Calculated properties

| Formula | System | Theory | Remark | Result |
|---|---|---|---|---|
| hydroxylated hexagonal La$_2$O$_3$(0001) (10.0 OH/nm²) | Cl atom (bonded to Hf, and to 2 La of the surface) of intact adsorbed HfCl4, coverage 0.83 per nm² | r²SCAN+rVV10 | one of several forms of this termination; the surface is metastable, as it has a lower form; a bond of the surface opens | d_Cl-Hf 2.56 angstrom; shortest adsorbate–surface Cl–La distance 3.22 angstrom; longest Cl–La bond length to the surface 3.47 angstrom; perpendicular height above the outermost heavy atom of the adsorbate-free substrate 0.8 angstrom |
| dimerized Ge(100) (2×1) with a monolayer of Cl, one on each dimer atom | surface Cl atom (bonded to Hf of the adsorbate; 0.1 Å above the adsorbate-free surface's top heavy atom) beside reacted Hf(NMe2)4 (turned into C8H24ClHfN4 (with Cl from the slab, on Ge)), coverage 0.78 per nm² | r²SCAN+rVV10 | other products may be lower | distance from surface Cl to the bonded Hf atom of the adsorbate 2.56 angstrom |
| fluorinated β-Ga2O3(010), with 2.9 terminal F and 8.7 bridging F per nm² | Cl atom (in Cl3Hf; bonded to Hf; one of 2 alike) of reacted HfCl4 (split into Cl3Hf (on F and Ga) and Cl (on Ga)), coverage 0.73 per nm² | r²SCAN+rVV10 | the surface is metastable, as it has a lower form; other products may be lower | d_Cl-Hf 2.32 angstrom; perpendicular height above the outermost heavy atom of the adsorbate-free substrate 2.0 angstrom |